Computed values

r2SCAN+rVV10 predicts that a neutral S vacancy in HgGeS (Pmmn) (S-rich) has a formation energy E$_f$ of 1.95 eV. DFT (r2SCAN) gives a neutral O vacancy in Y11Ta5O28 (C2/m) (O-rich) a formation energy E$_f$ of 5.75 eV.